Computed values

r2SCAN ΔSCF on r2SCAN+rVV10 geometries gives a surface Ru atom (bonded to H and 9 Ru, and to As of the adsorbate; 1.1 Å below the adsorbate-free surface's top heavy atom) beside reacted AsH3 (split into As (on Ru) and 3 × H (on Ru)) on (2×2)-O_hcp/Ru(0001) at θ_O = 0.25 (coverage 0.99 per nm²) (remark: its lab check passed, but had no case like this; other products may be lower) a binding energy of the Ru 3d5/2 photoemission line (zero at the Fermi level, calibrated using one measured line) of 279.63 eV, a ruthenium 3d5/2 core-electron binding energy shift (ΔCEBE) from the same level in the substrate of -0.37 eV, an initial-state term of ΔEB(Ru 3d5/2) relative to the substrate line of -0.37 eV and a Ru 3d5/2 core-level shift from the substrate line (final-state part only) of 0.00 eV.